DFT results

[r2SCAN meta-GGA] Ti4RuGe (space group C2/m) (remark: the magnetic order is undecided): net spin moment = 0.09 Bohr magnetons per atom
[r2SCAN+rVV10] monoclinic Al4As2Se3 (space group Cm): theoretical density = 3.82 g/cc, energy relative to the most stable decomposition products = 6 meV atom⁻¹, E_coh = 4.06 eV atom⁻¹